DFT results

the step in which adsorbed CHC(O)CHCC(C)CC and adsorbed O react to give adsorbed CCC(C)CCHC(C)O and adsorbed OH on Ru(10-11) was studied in RPBE//rev-vdW-DF2, where its transition-state energy relative to the separately adsorbed reactants equals 1.70 eV.
the reaction AlH2* + CuI* → AlH2I* + Cu* on Cu(111) was studied in RPBE//rev-vdW-DF2 (remark: close to its periodic image, so may depend on the cell's size; a lower minimum lies just before the saddle; the top lies below the separated reactants or products), where its transition-state energy relative to the separately adsorbed reactants equals -0.01 eV.
Within rev-vdW-DF2, MoCl5* + Si* → MoCl4* + SiCl* on Mo(110) predosed to 10.7 Si per nm² (supercell area of 1.12 nm²) (remark: this method missed its lab check on clean surfaces' barriers; an adsorbed state may be short-lived; it may split as it lands; the saddle has no imaginary mode on a rigid slab; the barrier may be too low, as DFT didn't follow the whole path; DFT didn't follow the whole path) is found to have a transition-state energy relative to the separately adsorbed reactants of 0.38 eV.
Within rev-vdW-DF2, the reaction Ni(tmeda)Cl2* + SiI3* → Ni(tmeda)Cl* + SiClI3* on Ni/Si-terminated NiSi(111) (tmeda: tetramethylethylenediamine) (remark: this method missed its lab check; the path may rise further; only an estimate, as no saddle converged) is found to have a transition-state energy relative to the separately adsorbed reactants of 0.62 eV.
Within RPBE//rev-vdW-DF2, the conversion of the adsorbates Al(CH3CH(CH2)CH3)3F and IrF5 into the adsorbates Al(CH3CH(CH2)CH3)2F and Ir(CH3CH(CH2)CH3)F5 on IrAl(110) terminated by a mixed Al–Ir layer (remark: a bond is so stretched that an adsorbate may be little more than its pieces; the path may rise further; the barrier may be far too high, as the path may not begin at the reactant's lowest pose; the path may not begin at the reactant's pose; only an estimate, as no saddle converged) is found to have a transition-state energy relative to the separately adsorbed reactants of 3.09 eV.
the reaction Ni(CH3)Cl* + H* → NiCl* + CH4* on Al/Ni-terminated NiAl(110) was studied in optB88-vdW//rev-vdW-DF2 (remark: the same calculation in rev-vdW-DF2 missed its lab check; the saddle is only one stage's, and another may be higher; DFT didn't follow the whole path), where its transition-state energy relative to the separately adsorbed reactants equals 0.40 eV.
the reaction Ir(MeCp)(chd)* + O* → Ir(cyclo[CH2CHCHCHCHCH])(MeCp)* + OH* on Ir(111) precovered with 5.0 O per nm² (1.61 nm² cell, chd: 1,3-cyclohexadiene) was studied in r²SCAN+rVV10//rev-vdW-DF2 (remark: the same calculation in rev-vdW-DF2 missed its lab check on clean surfaces' barriers), where its transition-state energy relative to the separately adsorbed reactants equals 1.31 eV.
Within rev-vdW-DF2, the reaction Ni(acac)* + O* → Ni(CH3C(O)CHC(CH2)O)* + OH* on Ni(111) (acac: acetylacetonate) (remark: this method missed its lab check; the barrier may be too low, as DFT didn't follow the whole path) is found to have a transition-state energy relative to the separately adsorbed reactants of 0.86 eV.
Within r²SCAN+rVV10//rev-vdW-DF2, the reaction SiN(CH3)2* + H* → HN(CH3)2* + Si* on Ru/Si-terminated CsCl-type RuSi(110) (remark: the same calculation in rev-vdW-DF2 missed its lab check; the saddle is only one stage's, and another may be higher; DFT didn't follow the whole path) is found to have a transition-state energy relative to the separately adsorbed reactants of 1.74 eV.
Within r²SCAN+rVV10//rev-vdW-DF2, the reaction Mo(OH)Cl4* + H* → MoCl4* + H2O* on Si-terminated hexagonal MoSi2(10-11) (remark: the same calculation in rev-vdW-DF2 missed its lab check; the surface itself rearranges; the saddle is only one stage's, and another may be higher; DFT didn't follow the whole path) is found to have a transition-state energy relative to the separately adsorbed reactants of 2.20 eV.
the reaction TiH(N(CH3)2)2Cl* + H* → Ti(N(CH3)2)2Cl* + H2* on Al-terminated Al3Ti(110) was studied in RPBE//rev-vdW-DF2 (remark: the saddle is only one stage's, and another may be higher; DFT didn't follow the whole path), where its transition-state energy relative to the separately adsorbed reactants equals 0.76 eV.
Within optB88-vdW//rev-vdW-DF2, Al(CH3)3F* + RhF5* → Al(CH3)2F* + Rh(CH3)F5* on Rh(111) (remark: the same calculation in rev-vdW-DF2 missed its lab check; a bond is so stretched that an adsorbate may be little more than its pieces; a pose with a barely broken bond is lower; only an estimate, as no saddle converged; further bonds break past the saddle) is found to have a transition-state energy relative to the separately adsorbed reactants of 0.69 eV.
NH3* + F* -> NH2* + HF* on N/Ti-terminated TiN (100) was studied in optB88-vdW//rev-vdW-DF2 (remark: the same calculation in rev-vdW-DF2 missed its lab check; freeing the products takes more than this barrier; a lower minimum lies just before the saddle; a reactant or product has no intact minimum), where its transition-state energy relative to the separately adsorbed reactants equals 1.83 eV.
Within r²SCAN+rVV10//rev-vdW-DF2, TiBr2* + H* → TiBr* + HBr* on the Si-terminated TiSi(210) surface (b < c < a) (remark: the same calculation in rev-vdW-DF2 missed its lab check; the saddle is mainly another motion than the bond's breaking) is found to have a transition-state energy relative to the separately adsorbed reactants of 2.53 eV.
the reaction H2* + Cl* → HCl* + H* on Al-terminated γ-TiAl(110) was studied in r²SCAN+rVV10//rev-vdW-DF2 (remark: the same calculation in rev-vdW-DF2 missed its lab check; a lower path, on which other bonds change too, may exist; the slab's lower magnetic state isn't used), where its transition-state energy relative to the separately adsorbed reactants equals 1.53 eV.
the step in which surface-bound Al(CH3CH(CH2)CH3)2 and RhCl(CO)2 react to leave Al(CH3CH(CH2)CH3)2Cl and Rh(CO)2 bound to the (110) face of RhAl terminated by aluminum and rhodium was studied in rev-vdW-DF2 (remark: this method missed its lab check), where its transition-state energy relative to the separately adsorbed reactants equals 0.45 eV.
the reaction Co(iPr-amd)2* + H* → Co(iPr-amd)* + HiPr-amd* on Co(0001) (HiPr-amd: N,N'-diisopropylacetamidine, iPr-amd: N,N'-diisopropylacetamidinate) was studied in r²SCAN+rVV10//rev-vdW-DF2 (remark: the same calculation in rev-vdW-DF2 missed its lab check; its magnetic state may differ from rev-vdW-DF2's; the saddle is only one stage's, and another may be higher; the barrier may be far too high, as the path may not begin at the reactant's lowest pose; DFT didn't follow the whole path), where its transition-state energy relative to the separately adsorbed reactants equals 2.89 eV.
the reaction NH* + O* → OH* + N* on Si-terminated Mo3Si(110) was studied in r²SCAN+rVV10//rev-vdW-DF2 (remark: the same calculation in rev-vdW-DF2 missed its lab check; the top lies below the separated reactants or products), where its transition-state energy relative to the separately adsorbed reactants equals 0.70 eV.
the Al(C2H5)3Cl* + RuCl(CO)3* → Al(C2H5)2Cl* + Ru(C2H5)Cl(CO)3* step on the (100) surface of RuAl with Al termination was studied in RPBE//rev-vdW-DF2 (remark: a pose with a barely broken bond is lower; the barrier may be too low, as DFT didn't follow the whole path; the barrier may be far too high, as the path may not begin at the reactant's lowest pose; an earlier saddle may be higher), where its transition-state energy relative to the separately adsorbed reactants equals 2.42 eV.
the reaction Co(EtCp)* + H* → Co* + EtCpH* on Al/Co-terminated CoAl(110) (EtCpH: 1-ethylcyclopentadiene) was studied in RPBE//rev-vdW-DF2 (remark: the saddle is only one stage's, and another may be higher; DFT didn't follow the whole path), where its transition-state energy relative to the separately adsorbed reactants equals 2.39 eV.
Within RPBE//rev-vdW-DF2, the reaction Sc(CH3)Cp2* + H* → ScCp2* + CH4* on Al/Sc-terminated Al3Sc(111) (remark: the barrier may be far too high, as the path may not begin at the reactant's lowest pose) is found to have a transition-state energy relative to the separately adsorbed reactants of 0.86 eV.